Calculated properties

Task: estimate the DFT-r2SCAN result for CaAu2Sb (Pmmm) (remark: metallic, and in good metals electrons carry most of the heat).
Answer: bulk over shear modulus 2.31, longitudinal sound speed 3.19 km/s, transverse sound speed 1.67 km/s, mean sound speed 1.87 km/s, Debye temperature 195 K and minimum lattice thermal conductivity 0.44 W/(m K)

Task: estimate the r²SCAN+rVV10 result for C12H11NO2S (P-1).
Answer: bulk over shear modulus 2.32, longitudinal sound speed 3.45 km/s, transverse sound speed 1.81 km/s, mean sound speed 2.02 km/s, Debye temperature 277 K and minimum lattice thermal conductivity 0.83 W/(m K)

Q: What does DFT-r2SCAN give for MoVSi (P-62m) (remark: metallic, and in good metals electrons carry most of the heat)?
A: The bulk over shear modulus is 2.11, the longitudinal sound speed is 7.28 km/s, the transverse sound speed is 3.93 km/s, the mean sound speed is 4.38 km/s, the Debye temperature is 546 K and the minimum lattice thermal conductivity is 1.5 W/(m K).

Task: estimate the DFT-r2SCAN result for Hf6C (P-31m) (remark: metallic, and in good metals electrons carry most of the heat).
Answer: bulk over shear modulus 1.64, longitudinal sound speed 4.20 km/s, transverse sound speed 2.44 km/s, mean sound speed 2.71 km/s, Debye temperature 296 K and minimum lattice thermal conductivity 0.68 W/(m K)